Formula & Symmetry & Case & Functional & Remark & Result \\
\hline
α-Al2O3 & R-3c & Zr on Al's site next to interstitial H, charge -1, spin 1/2, about C1 symmetry, nucleus: H with 1 Al at 1.68 Å and 1 Zr at 1.77 Å, part of the defect, 1.77 Å from the atom with the most spin & DFT-HSE06 & - & smallest-magnitude principal value of the ¹H hyperfine tensor -8.00 MHz; intermediate-magnitude principal value of the ¹H hyperfine tensor -24.1 MHz; largest-magnitude principal value of the ¹H hyperfine tensor -35.1 MHz \\
O vacancy near the o-Hf0.5Zr0.5O2(100)/a-Al2O3 interface & - & 1.3 Å into the amorphous Al2O3 from interface 1, total charge 0, reaction: the O vacancy + H2 → 2 H on its cations & DFT-r2SCAN & one path at one site in one model; the H2 is bound to the site; the reactants have a lower arrangement; not checked against measurements & initial-state energy relative to the isolated neutral site and gas-phase H2 1.44 eV \\
rutile TiO2 & P42/mnm & Os on Ti's site, charge +2, spin 1, about C2h symmetry & r2SCAN on HSE06 geometries & - & N↑ − N↓ summed over all O atoms 0.63 electrons; N↑ − N↓ summed over all Os atoms 1.24 electrons; N↑ − N↓ summed over all Ti atoms 0.12 electrons \\
bare molybdenum (110) substrate & - & band of the bend of CH bonded to two C and two Mo (mixed with the bend of CH bonded to two C and Mo; skeletal bend at CH bonded to two C and two Mo; the highest in wavenumber of 3 such; one mode per cell) at the reacting site after the step aniline → NHPh* + H* (aniline dissociates at a bond to H), computational cell 1.1 nm² in area & DFT-PBEsol & not checked against measurements; the product may have lower forms & IR intensity per cell with the field normal to the surface 2.2 km/mol \\